DFT results

monoclinic BiAuMgTe₃(010) surface [P2₁/m], thickness t = 8.8 Å | DFT-HSE06 | calculated band gap: 1.57 eV
trigonal MoW₄Ta [P3̄m1] | DFT-r2SCAN | calculated band gap: 0.00 eV
Ca3Ni7Ge2 [R-3m] | HSEsol | calculated band gap: 0.00 eV
tetragonal Ni₂PdCo(110) surface [P4/mmm], thickness t = 7.3 Å | vdW-DF2 | calculated band gap: 0.00 eV
In₂AgNi₂, (0001) slab, ~10 Å thick, indexed on the ordered crystal's axes, outermost In replaced by Bi | HSEsol+SOC | calculated band gap: 0.00 eV
trigonal BiSnAuPd(112̄0) surface [P3m1], thickness t = 4.3 Å | DFT-HSE06 | calculated band gap: 0.00 eV
hexagonal Mg₂Si [P6̄2m] | DFT-HSE06 | calculated band gap: 0.00 eV; vs measured: Mg2Si (antifluorite, Fm-3m): band gap = 0.77 eV (0 K)
monoclinic Sn₂AgAu(001) surface [P2₁/m], thickness t = 7.0 Å | DFT-HSE06 | calculated band gap: 0.00 eV